1. Sr3P4 (010) surface (Fdd2, No. 43), thickness t = 8.6 Å: PET-OMat-S (machine-learned potential) surface energy 0.48 J/m2
2. antifluorite Li2S (Fm-3m), (110) surface, 4.0 Å film: WC (remark: doubtful: it includes the strain energy of another functional's geometry) surface energy 0.58 J/m2
3. Li2NbBiO6 (R-3, No. 148), P_{O}, dopant: P, 8.33%: PBE mean distance from the doped site to its 3 nearest neighbours 1.993 Å, change in volume per atom 20.36 %
4. CuIn5O8 (F-43m, No. 216): PBEsol+D3(BJ) density of states within about 0.4 eV of the Fermi level 0.225 states/eV per atom